Ca4PdCu3 (Pmm2)
functional: r2SCAN
elastic constant (C44): 26.4 GPa
elastic constant (C55): 25.3 GPa
elastic constant (C66): 24.7 GPa

Pd5 Pt5 V1 (P1)
functional: r2SCAN
magnetisation: 0.001 T
spin polarisation at Fermi level: -27 %

Ag1 Cu4 La5 (P4/mmm)
functional: r2SCAN
states at the Fermi level per eV per atom of its element (La 5d): 0.96
states at the Fermi level per eV per atom of its element (La 4f): 0.12
states at the Fermi level per eV per atom of its element (Cu 3d): 0.11
states at the Fermi level per eV per atom of its element (Ag 4d): 0.063

F6 Tl1 W1 (P-1)
functional: r²SCAN+U shifted to the HSE06 gap
refractive index at 589 nm (at 30° from a): 1.74
refractive index at 589 nm (at 30° from b): 1.76
refractive index at 589 nm (at 54° from c): 1.78

Cu1 In1 La2 S5 (Cmc2_1)
functional: r2SCAN
volume: 21.5 Å³/atom

S1 Se5 Sn5 (C2/m)
functional: r²SCAN+rVV10
bulk modulus: 51 GPa

Ag12 Au3 Pd1 (P4/mmm)
functional: r2SCAN
interband ε2 (3 eV): 4.1
interband ε2 (5 eV): 4.3

Ag2CrO2(PO4) (C2/m)
functional: r²SCAN+U
net moment: 0.10 μB/atom